Calculated properties

[r²SCAN] Rh3 Ti5 (No. 123): electrons per atom (filled shells, Ti 3d) = 2.8, band centre from the Fermi level (filled shells, Ti 3d) = -1.99 eV, electrons per atom (filled shells, Rh 4d) = 8.3, band centre from the Fermi level (filled shells, Rh 4d) = -3.59 eV
[r²SCAN] SrAu6Sn2 (P4/mmm): electrons per atom (filled shells, Au 5d) = 9.7, band centre from the Fermi level (filled shells, Au 5d) = -4.50 eV, electrons per atom (filled shells, Sn 5s) = 1.5, band centre from the Fermi level (filled shells, Sn 5s) = -8.09 eV, electrons per atom (filled shells, Sn 5p) = 3.2, band centre from the Fermi level (filled shells, Sn 5p) = -3.49 eV
[r2SCAN+rVV10] As3 La2 Y1 (No. 164): electrons per atom (filled shells, As 4p) = 4.0, band centre from the Fermi level (filled shells, As 4p) = -1.78 eV
[r2SCAN+rVV10] Bi1 La5 S4 (No. 12): electrons per atom (filled shells, La 5d) = 2.1, electrons per atom (filled shells, La 4f) = 0.2, band centre from the Fermi level (filled shells, La 4f) = -2.28 eV, electrons per atom (filled shells, Bi 6s) = 1.5, band centre from the Fermi level (filled shells, Bi 6s) = -10.87 eV, electrons per atom (filled shells, Bi 6p) = 3.6